First-principles data

[r²SCAN+rVV10] amorphous SiO2 with 4.1 F per nm², etch step (*O)2SiF2 + Cl(g) → (*O)SiClF2 + *O• (Cl• breaking the Si-O back bond, from the Si side; once the site has reacted with 1 HF), at a site where one Si atom starts bonded to F at 1.56, F at 1.57, O at 1.60, O at 1.60 Å, 1.45 nm² cell (remark: not checked against measurements; one patch of a glass that a learned potential made; one site of one small amorphous model; the surface is metastable, as it has a lower form; without the halogen atom's spin-orbit coupling): energy of adsorption before the reaction step (negative if bound) = -0.31 eV, energy change from the separated reactants to the product = 0.88 eV, E_rxn at the lowest-energy site found, separated reactants → product = 0.83 eV
[r²SCAN+rVV10] Si(111) terminated with one Br per outermost Si atom, etch step (*Si)2SiBr2 + HBr(g) → (*Si)SiBr3 + *SiH (HBr breaking the Si-Si back bond; once the site has reacted with 1 HBr), 1.15 nm² supercell (remark: not checked against measurements; includes the strain of a crowded layer): energy of adsorption before the reaction step (negative if bound) = -0.24 eV